First-principles data

N on O's site in amorphous In-Ga-Zn oxide (In:Ga:Zn = 1:1:2) (at an O site originally bonded to Ga at 1.88 Å, Zn at 2.02 Å, Zn at 2.07 Å, Zn at 2.08 Å) was studied in DD-PBE0 (remark: a learned potential made the glass; not checked against measurements, and a related check on crystals missed; a single hole may be bound too weakly; one site in one model; may include the glass's own relaxation; includes a lasting rearrangement of the glass), where its acceptor level (0/-1) below Ec equals 2.02 eV and its acceptor level (0/-1) above Ev equals 1.55 eV. single Bi atom on freestanding pristine monolayer InSe was studied in RPBE on r2SCAN+rVV10 geometries (remark: not checked against measurements; assumes that the spin changes freely), where its penetration barrier through the sheet from the landing site equals 1.92 eV. Within r2SCAN+rVV10, a t-Hf₀.₅Zr₀.₅O₂ (001) slab in vacuum (P42/nmc, 6 cation layers) (hkl for a 3.6 × 3.6 × 5.2 Å cell, Hf/Zr planes alternating, 1 × (O → NH) per face per 26 Å²) (remark: not checked against measurements) is found to have a Δd_1,2/d_bulk (cation layers counted from the surface, average of both surfaces) of 0.5 %, a Δd_2,3/d_bulk (cation layers counted from the surface, average of both surfaces) of 0.7 % and a Δd_3,4/d_bulk (cation layers counted from the surface, average of both surfaces) of 0.5 %. Within PW6B95-D3(BJ)//ωB97X-D3(BJ), the gas-phase insertion Si(CH3)3(N(CH3)2) + SiH2 → CH3N(CH3)Si(CH3)2SiH2CH3 (remark: the same calculation in ωB97M-V missed its lab check on activation energies) is found to have an enthalpic barrier at 298 K from infinitely separated reactants along the singlet reaction path of 6.9 kJ mol⁻¹. Within PBEsol on rescaled r2SCAN geometries, carbon trapped by the aluminum vacancy in PtAl₂ (platinum dialuminide) [Fm3̄m] (C next to 4 Al and 1 Pt, host Pt displaced off the lattice sites, including the vacancy's formation, C taken from CH4 with release of H2, removed Al referred to the pure element) (remark: not checked against measurements) is found to have a solution energy without ZPE correction of 5.37 eV and an energy of dissolution (r2SCAN ZPVE included) of 4.81 eV. An O atom (bonded to 3 In; 2.92 Å from the defect) at an O vacancy (charge +2; the missing O was bonded to 4 In; nearest metals In at 2.1 Å, In at 2.4 Å, In at 2.6 Å, In at 2.6 Å and Zn at 3.4 Å) in amorphous multicomponent oxide with In, Ga and Zn cations in a mole ratio of 10:1:1 was studied in DFT (r2SCAN) (remark: such values missed their lab check; a learned potential made the glass), where its oxygen-17 quadrupolar coupling C_Q equals 4.28 MHz and its asymmetry parameter of the nuclear quadrupole interaction equals 0.10. Within rev-vdW-DF2, PH* → H* + P* on Mo(110) (remark: this method missed its lab check) is found to have an intrinsic activation energy of the surface step, from the adsorbed reactant of 0.16 eV. the elementary step CHCC* + * → CCC* + H* on Ru(101̄5) was studied in rev-vdW-DF2, where its length of the breaking C-H bond in the transition state equals 1.57 Å, its magnitude of the TS imaginary frequency with the slab atoms held fixed equals 831 1/cm, its net adsorbate charge at the transition state from Bader analysis equals -1.10 e and its zero-point vibrational energy correction to the forward reaction barrier equals -0.15 eV. The reaction O-H* + Ru(tmm)(CO)3 → O-Ru(CO)3(tmm·H)* (Ru(tmm)(CO)3 = tricarbonyl(trimethylenemethane)ruthenium) on amorphous SiO₂ dried to 1.4 free OH per nm², with strained Si atoms exposed (A = 1.45 nm², P = 10 Pa) was studied in transition-state theory on rev-vdW-DF2//r2SCAN+rVV10 (remark: this method missed its lab check on sticking probabilities; a lower path may exist; one patch of a glass that a learned potential made; the saddle covers only part of the step; the saddle may be that of another motion; the slab has a lower form), where its Arrhenius activation energy referenced to the adsorbed state at 250 °C equals 0.78 eV, its log10(k/s⁻¹) from the adsorbed state at 250 °C equals 5.2, its log10(k_rev/s⁻¹) at 250 °C equals 3.7 and its log10 of the forward turnover frequency in s⁻¹ at 250 °C, neglecting the reverse reaction equals -4.1. the gas-phase dissociative electron attachment e⁻ + GeMe2Et → GeMe2 + C2H5⁻ was studied in B2GP-PLYP-D3(BJ)//ωB97X-D3(BJ) (remark: not checked against measurements; a structure keeps a stray imaginary mode), where its reaction threshold energy from thermochemistry at 0 K equals 2.24 eV. Within DFT-PBEsol, the oxygen interstitial in HfSi₂ (hafnium disilicide) [Cmcm] (remark: not checked against measurements) is found to have a formation energy relative to the most stable O site in the extreme Hf-rich limit, where a native defect has zero formation energy of 1.05 eV, a formation energy relative to the most stable O site in the extreme Si-rich limit, where a native defect has zero formation energy of 0.69 eV and a ΔEf relative to the most stable O site (midpoint chemical potentials) of 0.43 eV. Within hybrid DFT (HSE06), Br on O's site in anatase TiO2 [I41/amd] (remark: an unsure finite-size correction; the host's gap is unsure; this method missed its lab check) is found to have a transition level (+7/+5) above Ev of 1.09 eV and a transition level (+7/+5) below Ec of 2.59 eV. Within rev-vdW-DF2, the reaction CH3CH(CH3)NC(CH3)NC(CH2)CH2* → CH3CH(CH2)NC(CH3)NC(CH2)CH2* + H* on Cu(111) is found to have a length of the breaking C-H bond in the transition state of 1.82 Å, a magnitude of the TS imaginary frequency with the slab atoms held fixed of 754 1/cm, a net adsorbate charge at the transition state from Bader analysis of -0.88 e and a zero-point vibrational energy correction to the forward reaction barrier of -0.19 eV. an adlayer of SiH3 on Si-terminated ZrSi2(021) (axes c < a < b) (0.92 nm² cell) was studied in r2SCAN+rVV10//rev-vdW-DF2 (remark: not checked against measurements), where its E_f per adsorbate at 1.1 nm⁻² (average, referenced to SiH₄(g) and H₂(g)) equals -1.24 eV, its E_f per adsorbate at 2.2 nm⁻² (average, referenced to SiH₄(g) and H₂(g)) equals -1.17 eV, its E_f per adsorbate at 3.3 nm⁻² (average, referenced to SiH₄(g) and H₂(g)) equals -0.98 eV, its E_f per adsorbate at 4.4 nm⁻² (average, referenced to SiH₄(g) and H₂(g)) equals -0.90 eV, its E_f per adsorbate at 5.5 nm⁻² (average, referenced to SiH₄(g) and H₂(g)) equals -0.84 eV and its E_f per adsorbate at 6.6 nm⁻² (average, referenced to SiH₄(g) and H₂(g)) equals -0.77 eV. Within DFT (r2SCAN), F replacing O in the TiN(001)/m-ZrO₂(010)/TiN(001) MIM stack (9.8 angstrom from the electrode's outer atomic plane at interface no. 1, inside monoclinic ZrO₂, bonding partners 3 Zr, 9.2×10¹³ per square centimetre) (remark: one site in one model) is found to have an electron transfer to the electrode from the defect (QTAIM/Bader), number of electrons of 0.36, a qB(F), the net Bader charge of -0.81 e and a d(F–Zr), shortest bond of the F atom of 2.19 Å. the ligand-exchange pathway from MoO₂Br₂ + Si₂H₆ to MoH(O)₂Br + SiH₃SiH₂Br in the gas phase was studied in ωB97X-D3(BJ), where its entropy of activation at 298 K with respect to the free reactants (singlet channel, 1 bar standard state) equals -160.3 J/(mol K) and its ZPE correction to the singlet barrier height measured from the isolated reactants equals 3.8 kJ mol⁻¹. Within ωB97M-V//ωB97X-D3(BJ), GeH₂F⁺ formation from gaseous GeH₂F₂⁺ by neutral loss of F (remark: not checked against measurements) is found to have a D(0 K) of 1.54 eV. The (110) APB in BN (boron nitride) [F4̄3m] (laterally shifted from the ideal geometry, 3% out-of-plane tension, constant-stress work term included) was studied in DFT (r2SCAN) (remark: not checked against measurements), where its fault energy per unit area equals 5973 mJ/m². An O atom (bonded to 1 In, 1 Ga and 1 Zn; 3.47 Å from the defect) at an O vacancy holding one H (charge -1; as H on metal; the missing O was bonded to 3 In and 1 Ga; nearest metals Ga at 2.0 Å, Ga at 2.2 Å, In at 2.3 Å, In at 2.3 Å and In at 2.9 Å) in amorphous form of InGaZnO₄ was studied in HSE06 on r2SCAN geometries (remark: such values missed their lab check; a learned potential made the glass; metals trap two of the electrons, and in HSE06 such forms are almost never as stable as charge +1; includes a lasting rearrangement of the glass), where its oxygen-17 quadrupolar coupling C_Q equals 5.35 MHz. Within transition-state theory on rev-vdW-DF2//r2SCAN+rVV10, the reaction O-[C6H11]* + HfCp(NMe2)3 → O-Hf(C5H5)(NMe2)2* + [C6H11]NMe2 (HfCp(NMe2)3 = (cyclopentadienyl)tris(dimethylamido)hafnium) at a full inhibitor layer of 3-hexyne (bound by hexyne + H* → C6H11*; 2.5 per nm²), less one molecule per cell, on a-HfO₂ with a surface OH coverage of 6.7 per nm² (A = 1.19 nm², P = 10 Pa) (remark: not checked against measurements; an unconfirmed saddle; one patch of a glass that a learned potential made; with estimated vibrations) is found to have a log10 of the net turnover frequency in s⁻¹ at 150 °C, neglecting competing reactions of -12.9, a log10 of the net turnover frequency in s⁻¹ at 250 °C, neglecting competing reactions of -11.2 and a log10 of the net turnover frequency in s⁻¹ at 350 °C, neglecting competing reactions of -10.0. The reaction EtI → C2H5* + I* (EtI = iodoethane) on clean (110) surface of tungsten (1.13 nm² of surface per supercell) was studied in r2SCAN+rVV10, where its transition-state Bader charge of the reacting C atom equals -0.10 e and its transition-state Bader charge of the reacting I atom equals -0.28 e. Within r2SCAN-D4//PBE0-D3(BJ), the gas-phase reaction Mn(hfac)2 → Mn(hfac) + hfac (hfac: hexafluoroacetylacetonato) (remark: not checked against measurements) is found to have a bond dissociation enthalpy, ΔH_298 of 458.4 kJ mol⁻¹. an O vacancy holding two H in amorphous In-Ga-Zn oxide (In:Ga:Zn = 3:1:2) (averaged over sites) was studied in HISS (remark: a learned potential made the glass; not checked against measurements), where its energy change per H on filling the vacancy from H₂ gas (negative if energy is released), charge state 0 when empty and 0 when filled, EF = EC equals 0.25 eV and its energy change per H on filling the vacancy from H₂ gas (negative if energy is released), charge state +2 when empty and 0 when filled, EF = EC equals -0.06 eV. the β-Si₃N₄(0001) surface bearing 6.0 NH₂ and 6.0 NH per nm², with 0.7 HCl per nm² adsorbed (periodic surface cell, 1.50 nm² in area) was studied in r2SCAN+rVV10, where its avg. Bader partial charge prior to modification, surface N binding 1 added H equals -1.57 e and its mean net atomic charge (Bader) after modification, surface N with 1 added H neighbours equals -1.41 e.